[DFT (r2SCAN)] (010) orthorhombic Cd3Se2S surface [Cmc21], thickness t = 11.0 Å: VBM depth below vacuum = 6.03 eV
[DFT (LDA)] monoclinic ordered SnTe0.25S0.25Se1.5 [Cm]: ΔH_mix relative to Sn2SSe3 (C2/m) and Sn2TeSe3 (C2/m) = 9.044 meV per atom
[rev-vdW-DF2] tetragonal MgPbO2 [P4mm], two-dimensional crystal, 1 ML: average distance from each atom to its closest neighbor = 2.143 Å, thickness between the outermost atoms = 10.80 Å, unit cell dimension a = 3.987 Å
[PET-MAD-S 1.6 (machine-learned potential)] Mg2Sn [P-62m], (10-10) surface, 19.4 Å film: surface energy per unit area = 0.55 J m-2
[PET-OMat-S+D3(BJ) (machine-learned potential)] BaSrS3 [I41md]: ΔE_f = -1.76 eV per atom
[DFT (PBE)] (110) B2 CoFe surface [Pm-3m], thickness t = 12.1 Å: magnetic moment per atom = 2.28 μ_B/atom
[DFT (PBEsol)] trigonal ordered Ga0.5Al0.5Sb [P3m1]: unit cell dimension a = 4.330 Å, c-axis length = 7.129 Å
[WC] K2Pb3P [R-3m] (remark: doubtful: it includes the strain energy of another functional's geometry): ΔH_mix relative to KPb2 (Fd-3m) and KP2 (Fd-3m) = -19.91 meV per atom
[MACE-MPA-0 (machine-learned potential)] monoclinic CdHg2Zn3Se6 [Cm]: ΔE_f = -0.51 eV per atom
[DFT (PBEsol)] cubic ordered CdTe0.25Se0.75 [P-43m]: incompressibility = 49 GPa
[MEAM (force field)] Li3Mg5 [Im-3m]: Poisson's ratio (Voigt–Reuss–Hill average) = 0.241
[revPBE] (11-20) trigonal InGaAlAs3 surface [P3m1], thickness t = 4.1 Å: theoretical band gap = 1.86 eV
[PBE0@PBE] trigonal MoSSe [P-3m1], two-dimensional crystal, N = 3 layers (remark: doubtful): VBM depth below vacuum = 5.19 eV
[DFT (LDA)] Ta3WC4 [Pm-3m] (remark: doubtful): N(E) within ~0.4 eV of E_F = 0.358 states/eV per atom
[DFT (PBE)] rhombohedral ordered Cd0.2Zn0.8Se [R3m]: unit cell dimension a = 4.114 Å, c-axis length = 50.71 Å
[DFT (PBE)] Cu2Sb [P4/nmm], (001) surface, 18.4 Å film: average distance from each atom to its closest neighbor = 2.610 Å, geometric slab thickness excluding atomic radii = 16.15 Å, shortest interatomic distance = 2.533 Å